Computed values

With r2SCAN meta-GGA, we obtain for TaNbZn4Tl2 [P4/mmm, no. 123] (1 + 1 superlattice) a refractive index at 589 nm of 4.222, a refractive index at 193 nm of 1.434 and an extinction coefficient at 193 nm of 3.206.